Crystal	Space group	Case	Method	Isotropic hyperfine parameter A_iso of ¹⁴N [MHz]	¹⁴N dipolar HFCC A_dip (A∥ = A_iso + 2A_dip) [MHz]	¹⁴N nuclear quadrupole coupling constant [MHz]	Nuclear quadrupole coupling asymmetry η	Spin-up minus spin-down electron count in the atom's Voronoi cell [electrons]	net s-electron spin within the atom's projector augmented-wave sphere [electrons]
wurtzite AlN	P63mc	Ca on Al's site next to Li on Al's site, charge -2, spin 1/2, about Cs symmetry, nucleus: N with 2 Al at 1.83 Å, 1 Li at 2.07 Å and 1 Ca at 2.16 Å, with the most spin	HSE	23.4	36.4	5.92	0.26	0.787	0.018